Simulation summary

* Ne–Bi pair (neutral atoms, isolated), lowest electronic state found, relative to the separated-atom limit: scalar-relativistic ωB97M-V (remark: not checked against measurements; lacks spin-orbit coupling, which matters here) interaction energy (1.5 Å apart) 13.23 eV, interaction energy (1.6 Å apart) 9.054 eV, interaction energy (1.8 Å apart) 4.574 eV, interaction energy (2 Å apart) 2.648 eV, interaction energy (2.2 Å apart) 1.535 eV, interaction energy (2.4 Å apart) 0.826 eV
* amorphous form of InGaZnO4, In atom (bonded to 6 O; 2.91 Å from the defect) at interstitial H (charge +1; as a hydroxyl; nearest metals Zn at 2.2 Å, Ga at 2.4 Å, In at 2.7 Å, Ga at 2.8 Å and In at 2.9 Å): HSE06 on r²SCAN geometries (remark: such values missed their lab check, which had only other elements; a learned potential made the glass) quadrupole coupling C_Q of ¹¹⁵In 158 MHz